Calculated properties

solid Os2(C5HF6N2)2(CO)6 (C5HF6N2 has SMILES FC(F)(F)c1cc(C(F)(F)F)[n-]n1), molecular solid, space group: P-421m, formula units per primitive cell: 2 by r²SCAN+rVV10//rev-vdW-DF2 (remark: the same calculation in rev-vdW-DF2 missed its lab check on differences between like compounds; melting and decomposition are ignored) => base-10 logarithm of the vapor pressure in Pa at 75 °C -3.7, base-10 logarithm of the vapor pressure in Pa at 125 °C -0.9, base-10 logarithm of the vapor pressure in Pa at 175 °C 1.2
aqueous [TeO2(C2H4NO2)(OH)3]²⁻, octahedral, singlet, ligand bound by 1 amine N; ligand, in any protonation state: glycinate by B3LYP-D4/C-PCM with no outer waters => d(Te–N_amine) 2.360 angstrom, shortest Te–oxo ligand bond 1.864 angstrom, longest Te–O_oxo bond length 1.874 angstrom, shortest tellurium–hydroxide bond length 2.000 angstrom, longest Te–OH bond 2.030 angstrom
TaN(001)/a-HfO2/TaN(001) MIM structure with 4.8 added oxygen atoms per nm², added Al atom (bonded to 1 O at 1.78 Å and 4 N at 1.93 to 2.23 Å; in the electrode's outer plane) at Al on Ta's site (in the electrode's outer plane) in a stack by r²SCAN ΔSCF (remark: atoms' shifts narrowly missed their lab check; one small model of the interface; the stack has a lower, rebuilt form; the oxide's binding energies are probably too high) => Al 2p BE (vs. EF, calibrated to one measured line) 74.72 eV
monoclinic HfO2 (P21/c), Pd on Hf's site, charge +1, spin 1/2, about C1 symmetry, nucleus: Hf with 7 O at 2.04 to 2.26 Å, 4.73 Å from the atom with the most spin by PBEsol on HSE06 geometries (remark: hardly checked against measurements for such a metal; the isotropic part lacks core polarization) => ¹⁷⁷Hf isotropic hyperfine parameter a_iso -1.18 MHz, axial part (A∥ − A_iso)/2 of the ¹⁷⁷Hf hyperfine tensor 0.52 MHz
step in which adsorbed NH3 and adsorbed O react to give adsorbed NH2 and adsorbed OH on Hf/N-terminated HfN(100) by RPBE//rev-vdW-DF2 (remark: not checked against measurements) => reaction energy at infinite separation of the adsorbed species -0.45 eV
tetragonal (P42/nmc) ZrO2 with La on 6.25% of the cation sites and V on 6.25% of the cation sites, stress-free, one quasi-random Zr28La2V2O64 cell by r2SCAN meta-GGA (remark: the same calculation in r2SCAN+rVV10 missed its lab check) => energy relative to the monoclinic phase -12.7 meV per formula unit
a-GaZnO (Ga:Zn = 1:1), Zn atom (bonded to 4 O at 1.94 to 2.17 Å), quenched sample no. 8, free of defects by LAK on r²SCAN geometries (remark: such values missed their lab check; a learned potential made the glass) => zinc-67 quadrupolar coupling C_Q 22.5 MHz
monoclinic ZrO2 (P21/c) alloyed with Y and W at 6.25% and 3.12% of the metal sites, respectively, fully relaxed, single Zr29Y2WO64 SQS by r²SCAN+rVV10 => mean Bader charge on Y atoms 2.24 e, mean Bader charge on Zr atoms 2.68 e, mean Bader charge on W atoms 3.13 e, mean Bader charge on O atoms -1.33 e
zinc-blende-structure ZnS(110), clean, etch step NF3(g) → F (on 1 Zn) + NF2 (on 1 S) (NF3 breaking its N-F bond), 1.22 nm² supercell by transition-state theory on HSE06-D3(BJ)//r²SCAN+rVV10 (remark: not checked against measurements) => log10 r (r in s⁻¹ per free site) from the gas phase at 1 Torr, 25 °C -8.7, log10 r (r in s⁻¹ per free site) from the gas phase at 1 Torr, 250 °C -4.2, log10 r (r in s⁻¹ per free site) from the gas phase at 1 Torr, 600 °C -1.6, common logarithm of the elementary-step rate constant in s⁻¹ at 25 °C, referenced to the adsorbed state -1.0, common logarithm of the elementary-step rate constant in s⁻¹ at 250 °C, referenced to the adsorbed state 4.5
zinc-blende AlAs, vacancy-mediated In diffusion on the Al sublattice, path: the lowest for long-range travel, charge -3 by r2SCAN meta-GGA (remark: not checked against measurements) => migration energy 1.93 eV
Ge (Fd-3m, cubic), ordered O-for-Ge substitution (1 per 16 Ge sites), uncharged Imm2 Ge15O, stretched in the [111] direction, transverse and shear stresses relaxed by r2SCAN meta-GGA (remark: not checked against measurements; the cell distorts with no load, and only one orientation of that was followed; earlier instabilities weren't tested) => ideal strength in tension (first peak of the true stress vs. strain curve) 11.4 GPa, engineering tensile strain at peak stress 17.5 %, relative change in theoretical tensile strength σth vs. the pure host -21.6 %
cubic GaAs, Ga antisite on the As site paired with Be replacing Ga (Ga_As–Be_Ga), charge -1, atom: As with 1 Be at 2.21 Å and 3 Ga at 2.46 to 2.47 Å, 2.2 Å from the defect by r²SCAN ΔSCF (remark: such values missed their lab check; one k-point can split like atoms by about 0.3 eV) => As 3d core-electron binding energy shift (ΔCEBE) relative to the pristine lattice -0.28 eV, As 3d initial-state CLS vs. defect-free bulk -0.32 eV, ΔEB(As 3d) due to final-state effects (vs. the pristine host) 0.04 eV
fluorinated anatase TiO2(101) carrying 10.3 F/nm², reaction Ti* + 4 F* + 3 H2(g) → Ti vacancy + TiH3F(g) + 3 HF(g) at a top Ti atom (originally bonded to 4 O and 2 F), 1.16 nm² supercell by HSE06-D3(BJ)//r²SCAN+rVV10 (remark: r2SCAN+rVV10 missed its lab check on which materials etch) => ΔE_rxn per atom removed (overall reaction) 9.71 eV
β-Si3N4(0001) with surface densities of 6.0 nm⁻² for NH2 and 6.0 nm⁻² for NH, band of the twist of NH2 bonded to Hf and Si (mixed with the rock of NH2 bonded to Hf and Si; Si-N stretch of NH2 bonded to Si; the 2nd highest in wavenumber of 3 such; one mode per cell) at the reacting site after the step N-H* + HfBr4 → N-HfBr3* + HBr, 1.5 nm² surface cell by r²SCAN+rVV10 (remark: the product may have lower forms) => participation of the named motion in the band 34 %
Al(CH3)3F* + ZrF3* → Al(CH3)2F* + Zr(CH3)F3* on the Al-terminated (110) surface of D0₂₃ ZrAl3 by rev-vdW-DF2 (remark: the saddle is only one stage's, and another may be higher; DFT didn't follow the whole path) => d(Al–C) at the transition state for the bond being cleaved 3.32 angstrom, r(C···Zr) of the newly forming bond in the transition structure 2.27 angstrom, abs(ν_imag) at the TS, rigid slab 86 cm⁻¹, transition-state net Bader charge of the adsorbate -1.02 e, change in forward activation energy on including zero-point energy -0.01 eV
C(100)-(2×1):H diamond, singly H-terminated dimer atoms, etch step Cl2(g) → 2 Cl (near the surface, with no covalent bond to it), with none of the surface's bonds parted (the first reaction of Cl2 near the C-C dimer bond of (*C)2(*CH)CH), 1.01 nm² supercell by HSE06-D3(BJ)//r²SCAN+rVV10 (remark: r2SCAN+rVV10 missed its lab check on barriers; a spin crossing wasn't calculated; another bond may react more easily; its electronic state is in doubt) => intrinsic activation energy (relative to the adsorbed reactant) 1.85 eV, energy of the transition state relative to the isolated reactants 1.63 eV, reverse barrier 0.21 eV, max_(i<j) (Ej − Ei) along the reaction path 1.85 eV